Calculated properties

Task: estimate the HSE06 result for Sc6YSe7S (space group P1, #1) (close pair).
Answer: density of states within about 0.4 eV of the Fermi level 0.339 states/eV per atom

Task: estimate the LDA result for the (110) surface of Co4NiAl5 (space group P4/mmm) (8.0 Å film) (remark: doubtful: it includes the strain energy of another functional's geometry).
Answer: surface energy 2.43 J/m2

Q: What does HSE06 give for the Zn3Ag4(100) surface (space group I4/mmm, #139) (6.1 Å film)?
A: The calculated band gap is 0.00 eV.

Task: estimate the PBEsol result for Nb3Ti2N5 (space group I4/mmm, #139).
Answer: bulk modulus 320 GPa

Task: estimate the PBEsol result for the GaNi2Ca(10-10) surface (space group P6_3/mmc, #194) (10.6 Å film).
Answer: work function 3.56 eV

Q: What does HSE06 give for a gold-for-cadmium substitution (Au_Cd) (site 1 of 7) in HgCd7Se7Te (space group P3m1, #156) (1 in 21) (remark: doubtful)?
A: The net spin moment of the cell is 0.000 μB and the largest spin moment on one atom is 0.049 μB.

Task: estimate the SevenNet-l3i5 (machine-learned potential) result for a magnesium-for-silicon substitution (Mg_Si) in fluorite-type cobalt disilicide (1 in 16).
Answer: substitution energy 1.46 eV

Q: What does PET-OMat-S (machine-learned potential) give for a neutral S vacancy (site 4 of 4) in Mg4Pb4S7Se (space group C2/m) (32-atom cell, from the pure elements)?
A: The formation energy is 2.35 eV.

Q: What does HSE06 give for Sc6Sb2P (space group P-62m, #189)?
A: The formation energy is -0.99 eV/atom.

Task: estimate the OFR2 result for platinum monoboride (space group P-3m1, #164).
Answer: density of states within about 0.2 eV of the Fermi level 0.095 states/eV per atom

Q: What does rev-vdW-DF2 give for a neutral Ta vacancy in Ta2WGe3Si3 (space group C2) (27-atom cell, from the pure elements) (remark: doubtful: it includes the strain energy of another functional's geometry)?
A: The formation energy is 2.11 eV.

Task: estimate the GFN1-xTB (tight binding) result for Mo2Nb2S3Se5 (space group P3m1, #156) (remark: doubtful: it relaxed to a cell whose proportions differ from the given one's by over 8%).
Answer: density of states within about 0.4 eV of the Fermi level 0.584 states/eV per atom

Q: What does PBEsol+DMFT give for the VBaN3(100) surface (space group Cmcm, #63) (6.4 Å film)?
A: The largest lasting moment of a d shell in the paramagnet is 0.920 μB and the largest instantaneous moment of a d shell is 1.761 μB.

Task: estimate the HSE06 result for Ta4GeS7 (space group Cm, #8) (close pair).
Answer: density of states within about 0.4 eV of the Fermi level 0.412 states/eV per atom

Q: What does r²SCAN+SOC give for a chlorine-for-sulfur substitution (Cl_S) in Sc6Te3SeS2 (space group C2/m, #12) (25% Cl)?
A: The density of states within about 0.4 eV of the Fermi level is 0.439 states/eV per atom.

Q: What does r²SCAN+SOC give for the Pt3Ca4(10-11) surface (space group R-3m, #166) (4.1 Å film) (remark: doubtful: it includes the strain energy of another functional's geometry)?
A: The surface energy is 0.80 J/m2.

Q: What does vdW-DF2 give for the MgBa2F6(10-10) surface (space group P-3m1, #164) (19.9 Å film) (remark: doubtful: the result may have an error that comes from the set-up or the analysis)?
A: The electron affinity is 1.50 eV.

Q: What does LDA give for BiZr (space group P2_13, #198)?
A: The density of states within about 0.4 eV of the Fermi level is 0.497 states/eV per atom.

Task: estimate the HSE06 result for the Al3Cu2NiZr3(10-10) surface (space group P-62m, #189) (16.9 Å film) (remark: doubtful: it includes the strain energy of another functional's geometry).
Answer: surface energy 2.11 J/m2

Task: estimate the rVV10 result for the neutral lithium interstitial (Li_i) in Hg2TeBr3 (space group P2_1/c, #14) (24-atom cell, from the pure elements).
Answer: formation energy -1.51 eV

Task: estimate the r²SCAN+rVV10 result for a neutral aluminum-site vacancy (V_Al) (next to 3 Al, 12 Co and 1 Nb) in Al2Co8MoNb (space group P3m1, #156) (36-atom cell) (remark: doubtful).
Answer: net spin moment of the cell 40.53 μB

Q: What does vdW-DF3-opt2 give for the NiScP(010) surface (space group Pnma, #62) (5.6 Å film)?
A: The density of states within about 0.2 eV of the Fermi level is 0.703 states/eV per atom.

Q: What does PBEsol give for Au2PdNi3Ta2 (space group C222, #21)?
A: The density of states within about 0.4 eV of the Fermi level is 0.722 states/eV per atom, the shear modulus (Hill average) is 69.45 GPa, the Young's modulus (Hill average) is 189.4 GPa, the highest zone-centre vibration of the computed cell is 221.7 cm⁻¹, the energy of mixing from TaPd2Au and TaNi2Au in the I4/mmm structure is 27.93 meV/atom and the Poisson's ratio (Hill average) is 0.363.

Task: estimate the HSE06 result for Cd8Mg2S6TeSe3 (space group Pm, #6).
Answer: calculated band gap 1.66 eV